Calculated properties

RPBE//rev-vdW-DF2 run on reaction Ru(dmpd)2* + H* → Ru(dmpd)* + Hdmpd* on Ru(0001) precovered with 10.1 H per nm², 1.59 nm² cell, Hdmpd: 2,4-dimethyl-1,3-pentadiene, dmpd: 2,4-dimethylpentadienyl (remark: the search may have missed a lower arrangement of the layer; the path may rise further; the barrier may be too low, as DFT didn't follow the whole path; a lower path may have been missed; only an estimate, as no saddle converged) finished: activation energy E_a (reference: reactants adsorbed separately) = 1.41 eV
RPBE//rev-vdW-DF2 run on conversion of surface-bound cyclo[CCH2CH2CHCHCH2CHCH] to cyclo[CCCH2CH2CHCHCH2CH] by O adatoms, with OH* as co-product, on Rh(211) finished: activation energy E_a (reference: reactants adsorbed separately) = 1.59 eV
RPBE//rev-vdW-DF2 run on reaction N2H4* + F* → NH2NH* + HF* on the Mo(111) surface (remark: a lower minimum lies just before the saddle) finished: activation energy E_a (reference: reactants adsorbed separately) = 0.73 eV
RPBE//rev-vdW-DF2 run on reaction Ir(EtCp)* + O* → Ir(cyclo[C(CHCH3)CHCHCHCH])* + OH* on Ir(211) finished: activation energy E_a (reference: reactants adsorbed separately) = 1.07 eV
optB88-vdW//rev-vdW-DF2 run on reaction Ta(CH3O)* + H* → Ta* + CH3OH* on N-terminated ε-TaN(10-11) (remark: the same calculation in rev-vdW-DF2 missed its lab check; only an estimate, as no saddle converged) finished: activation energy E_a (reference: reactants adsorbed separately) = 3.15 eV
r2SCAN+rVV10//rev-vdW-DF2 run on the reaction Rh(CH3)(PF3)2* + H* → Rh(PF3)2* + CH4* on Al/Rh-terminated RhAl(110) (remark: the same calculation in rev-vdW-DF2 missed its lab check) finished: activation energy E_a (reference: reactants adsorbed separately) = 0.52 eV
optB88-vdW//rev-vdW-DF2 run on reaction IrCl(CO)3* + Si* → Ir(CO)3* + SiCl* on Si-terminated IrSi(011) (axes b < a < c) (remark: the same calculation in rev-vdW-DF2 missed its lab check) finished: activation energy E_a (reference: reactants adsorbed separately) = 0.64 eV
rev-vdW-DF2 run on reaction Al(N(CH3)2)3* + Ti(N(CH3)2)2Cl2* → Al(N(CH3)2)3Cl* + Ti(N(CH3)2)2Cl* on Al-terminated Al3Ti(110) (remark: this method missed its lab check; close to its periodic image, so may depend on the cell's size; a much lower path may exist) finished: activation energy E_a (reference: reactants adsorbed separately) = 1.46 eV
optB88-vdW//rev-vdW-DF2 run on reaction RuF5* + Si* → RuF4* + SiF* on Ru/Si-terminated CsCl-type RuSi(110) (remark: the same calculation in rev-vdW-DF2 missed its lab check; the barrier may be too low, as DFT didn't follow the whole path) finished: activation energy E_a (reference: reactants adsorbed separately) = 0.88 eV
RPBE//rev-vdW-DF2 run on elementary step AlH3* + ScCl3* → AlH3Cl* + ScCl2* on Al/Sc-terminated Al3Sc(111) (remark: the saddle is only one stage's, and another may be higher; DFT didn't follow the whole path; the top lies below the separated reactants or products) finished: activation energy E_a (reference: reactants adsorbed separately) = 0.67 eV
optB88-vdW//rev-vdW-DF2 run on the reaction Al(N(CH3)2)* + H* → Al* + HN(CH3)2* on Al-terminated γ-TiAl(110) (remark: the same calculation in rev-vdW-DF2 missed its lab check) finished: activation energy E_a (reference: reactants adsorbed separately) = 1.65 eV
r2SCAN+rVV10//rev-vdW-DF2 run on reaction Ir(acac)* + H* → Ir* + Hacac* on Al/Ir-terminated IrAl(110), Hacac: acetylacetone (enol), acac: acetylacetonate (remark: the same calculation in rev-vdW-DF2 missed its lab check) finished: activation energy E_a (reference: reactants adsorbed separately) = 2.01 eV
RPBE//rev-vdW-DF2 run on surface step WF6* + SiI3* → WF5* + SiFI3* on the silicon-terminated (112) face of tetragonal WSi2 (remark: DFT didn't follow the whole path; further bonds break past the saddle) finished: activation energy E_a (reference: reactants adsorbed separately) = 1.17 eV
r2SCAN+rVV10//rev-vdW-DF2 run on adsorbate reaction HF* + O* ⟶ OH* + F* on the (111) surface of copper (remark: the same calculation in rev-vdW-DF2 missed its lab check; a lower minimum lies just before the saddle; the top lies below the separated reactants or products) finished: activation energy E_a (reference: reactants adsorbed separately) = -0.27 eV
RPBE//rev-vdW-DF2 run on reaction CH2CC* + O* → CHCC* + OH* on the Ni(111) surface finished: activation energy E_a (reference: reactants adsorbed separately) = 1.40 eV